Calculated properties

Formula	Symmetry	Case	Method	Remark	Result
Sn3GeS4Se4	#16	-	PET-MAD-S 1.6+D3(BJ) (machine-learned potential)	-	average volume per atom 30.0 Å³/atom
RbNbS3 (rubidium niobium sulfide)	#36	-	OFR2	doubtful: the cells may differ in a second way, such as a distortion that only some of them made, so their differences needn't come from the stated change	calculated E_g 0.00 eV
BaIrO3 (barium iridium oxide)	#15	-	optB88-vdW	-	DOS within ~0.4 eV of E_F 0.601 states/eV per atom
ordered PdIn0.5Al0.5	-	(110) slab, film thickness ~9 Å	DFT-HSE06	-	DOS within ~0.2 eV of E_F 0.280 states/eV per atom
intermetallic MgPd2Ga	#225	(110) surface plane, film thickness 8.7 Å	CHGNet 0.3.0 (machine-learned potential)	-	surface energy σ 0.44 J/m2
CaCu2S2 (calcium copper sulfide)	#164	(11-20) surface plane, film thickness 7.7 Å	r²SCAN+D4	-	calculated E_g 1.60 eV
SrMgSe2 (strontium magnesium selenide)	#166	(11-20) surface plane, film thickness 10.3 Å	PBEsol+D3	-	calculated E_g 1.50 eV
intermetallic TiCoAl	#63	neutral Ti_Al, 36-atom supercell, elemental reference states	DFT-r2SCAN	-	ΔE_f 0.96 eV
intermetallic CoSn	#194	(10-10) surface plane, film thickness 13.3 Å	DFT-HSE06	-	DOS within ~0.2 eV of E_F 0.468 states/eV per atom
Hf3ZrSe12	Cm	-	r²SCAN+D3(BJ)	-	formation enthalpy -1.20 eV/atom
CaBiS2Cl	#12	(100) surface plane, film thickness 13.2 Å	WC	-	VBM depth below vacuum 5.42 eV
ε-CoSi	-	Hf_Co, site fraction 1/16	DFT-r2SCAN	-	calculated E_gap (HOMO-LUMO) 0.000 eV